Computed values

Crystal  Case  Method  Remark  Result
reaction Pt(acac)2(g) → Pt(s) + 9/2 C(s) + 2 CO2(g) + 7/2 CH4(g)  acac: acetylacetonate  rev-vdW-DF2  this method missed its lab check, putting depositions too far uphill  reaction energy from total electronic energies -3.86 eV; thermodynamic driving force as ΔG of reaction at 200 °C, each gas at 1 bar -6.95 eV; thermodynamic driving force as ΔG of reaction at 300 °C, each gas at 1 bar -7.52 eV; thermodynamic driving force as ΔG of reaction at 400 °C, each gas at 1 bar -8.09 eV
clean NiAl(110)  ordered monolayer of the carboxylic acid C7H5F9O2 (R-COOH → RCOO* + ½ H2, R = 1H,1H,2H,2H-perfluorohexyl)  r²SCAN+rVV10 on rev-vdW-DF2 geometries  this kind of calculation missed its lab check  most favourable monolayer density in terms of energy per molecule (of 2.47, 2.89 and 3.46) 2.89 molecules/nm²
bilayer of H-WSeTe (Se-W-Te from the bottom) sliding from AbA BaB to AbA CbC stacking  stacking order: bottom → top, anions: uppercase  rev-vdW-DF2  not checked against measurements; sensitive to the choice of valence shells  binding energy between AbA BaB-stacked layers 23.87 meV Å⁻²; sliding barrier Eb from the AbA BaB state 38.48 meV per unit cell; areal energy barrier for lateral sliding out of the AbA BaB stacking order 3.813 meV Å⁻²; sliding energy barrier from AbA CbC stacking 2.71 meV per unit cell; maximum interlayer shear stress τ_max (from AbA BaB stacking) 723 MPa
AlCl/RhAl(110) adsorption system (Al/Rh-terminated, 5.9 Al(CH3)/nm² preadsorbed)  simulation cell of 1.01 nm² in the surface plane  RPBE//rev-vdW-DF2  the same calculation in rev-vdW-DF2 missed its lab check on clean surfaces  E_ads (negative if bound) -1.39 eV; ΔΔE_ads vs. clean surface (positive = weaker binding) 1.29 eV